amorphous phase of Hf2Si2O5N2, reaction Hf-O + H2 → Hf-H + H-O of one molecule with one Hf-O bond, one typical scissile bond (2.11 Å), attack at Hf bearing 4 O and 2 N, leaving-group O attached to 1 Si and 2 Hf at 97° and 100° to the scissile bond by transition-state theory on r2SCAN+rVV10 (remark: not checked against measurements; a learned potential made the glass; other bonds change too; the search is unsure in glasses with a metal; includes the molecule's move from another atom, where it may react more easily; no tunnelling or back reaction) => log10 of the rate constant in s⁻¹ from the pre-reaction complex at 400 °C -3.8, log10 of the rate constant in s⁻¹ from the pre-reaction complex at 900 °C 3.2
inward diffusion of O at the Si/Ti-terminated C54-TiSi2(131) surface, axes a < b < c, the most weakly bound atom of an adsorbed layer of 5.4 O atoms/nm² (4 per cell), with the others left on the surface, from its most stable site on the surface to that up to 2.15 Å deep by rev-vdW-DF2 + harmonic transition-state theory (remark: not checked against measurements; a lower route may have been missed; the saddle leads to a state with another adatom moved) => decimal logarithm of the rate constant k in reciprocal seconds at 200 °C -5.1, decimal logarithm of the rate constant k in reciprocal seconds at 300 °C -2.0, decimal logarithm of the rate constant k in reciprocal seconds at 400 °C 0.2
indiffusion of atomic oxygen at the cobalt/silicon-terminated CoSi(100) surface, 10.3 O/nm² (8/cell), weakest-bound adatom, surface → subsurface (≤ 2.15 Å deep), most stable site of each, rest on the surface by r2SCAN+rVV10 + harmonic transition-state theory on rescaled rev-vdW-DF2 geometries and vibrations (remark: not checked against measurements; the slab may have a lower magnetic state; metastable, as a structure with a displaced host atom lies lower; the highest saddle may be that of a move along the surface; the saddle leads to a state with another adatom moved) => decimal logarithm of the rate constant k in reciprocal seconds at 200 °C -4.2, decimal logarithm of the rate constant k in reciprocal seconds at 300 °C -1.1, decimal logarithm of the rate constant k in reciprocal seconds at 400 °C 1.0
inward diffusion of H at the Al/Ru-terminated RuAl(110) surface, the most weakly bound atom of an adsorbed layer of 10.5 H atoms/nm² (8 per cell), with the others left on the surface, from its most stable site up to 2.15 Å deep to that 2.15 to 4.3 Å deep, no tunneling by BEEF-vdW + harmonic transition-state theory on rescaled rev-vdW-DF2 geometries and vibrations (remark: not checked against measurements) => decimal logarithm of the rate constant k in reciprocal seconds at 200 °C 12.2, decimal logarithm of the rate constant k in reciprocal seconds at 300 °C 12.4, decimal logarithm of the rate constant k in reciprocal seconds at 400 °C 12.5